{"formula": "Ca2FePd2Sb4", "sg": "I4/mmm, #139", "xc": "DFT-PBE", "unit cell dimension a [Å]": 4.465, "c-axis length [Å]": 42.07}
{"formula": "InGaSb2", "sg": "P3m1, #156", "xc": "DFT-PBEsol", "atomic volume [Å3/atom]": 31.6}
{"formula": "ZrVSb2Cl2", "case": "2D sheet", "xc": "DFT (LDA)", "enthalpy of formation [eV/atom]": -0.78}
{"formula": "FeB-type TiSi", "case": "at 6 GPa", "xc": "LDA (VWN)", "D(E) averaged from about 0.2 eV below to about 0.2 eV above E_F [states/eV per atom]": 0.301}
{"formula": "Fe2PtNi5", "sg": "Pmm2, #25", "case": "+3% uniaxial strain along [001]", "xc": "DFT-PBEsol", "net spin moment [Bohr magnetons per atom]": 1.16}
{"formula": "MoP", "sg": "P-6m2, #187", "case": "at 5 GPa", "xc": "DFT-PBE", "ΔV/V_0 [%]": -2.189}
{"formula": "MgBi2TiO6", "sg": "R3", "xc": "RPBE", "remark": "doubtful", "hole effective mass (harmonic mean over directions) [m₀]": 1.739}
{"formula": "ZrSiO4", "sg": "C2", "xc": "PBE+U", "computed minimum direct energy gap [eV]": 5.143}
{"formula": "BaAl2HfO6", "sg": "P4/mmm, #123", "case": "at 7.5 GPa", "xc": "DFT (r2SCAN)", "unit cell dimension a [Å]": 3.701, "c-axis length [Å]": 7.358, "volumetric mass density [g/cc]": 7.673, "nearest-neighbor distance averaged over all atoms [Å]": 1.974, "shortest center-to-vertex distance in the Ba coordination polyhedron [Å]": 2.617, "largest Ba–ligand distance in the first coordination shell [Å]": 2.813}
{"formula": "MoGeSi", "sg": "I4mm", "case": "-0.75% uniaxial strain along [001]", "xc": "DFT-PBEsol", "unit cell dimension a [Å]": 3.250, "c-axis length [Å]": 7.953, "volumetric mass density [g/cc]": 7.774, "nearest-neighbor distance averaged over all atoms [Å]": 2.609, "shortest center-to-vertex distance in the Mo coordination polyhedron [Å]": 2.624, "largest Mo–ligand distance in the first coordination shell [Å]": 2.710}
{"formula": "LaCuAsCl", "sg": "R3m, #160", "xc": "DFT-PBE", "volumetric mass density [g/cc]": 3.812, "nearest-neighbor distance averaged over all atoms [Å]": 2.379, "unit cell dimension a [Å]": 4.648, "c-axis length [Å]": 21.85, "As-site bond distance averaged over the first neighbor shell [Å]": 2.239}
{"formula": "Sc2In2AlN5", "sg": "R3m, #160", "case": "-2.25% uniaxial strain along [0001]", "xc": "PET-OMAD-S (machine-learned potential)", "atomic volume [Å3/atom]": 11.0}
{"formula": "Al6PAs5", "sg": "Cm, #8", "xc": "DFT (r2SCAN)", "enthalpy of formation [eV/atom]": -0.65}
{"formula": "AgHZnP2O7", "sg": "P-1, #2", "xc": "HSE06@PBE", "computed minimum direct energy gap [eV]": 4.571}
{"formula": "NaMg2As2", "sg": "R-3m, #166", "xc": "rev-vdW-DF2", "remark": "doubtful", "c-axis length [Å]": 20.24}
{"formula": "SnGeSe2", "sg": "Pmn2_1, #31", "case": "-2.25% biaxial strain in the (010) plane, other dimensions held", "xc": "hybrid DFT (HSE06)", "computed minimum direct energy gap [eV]": 1.032}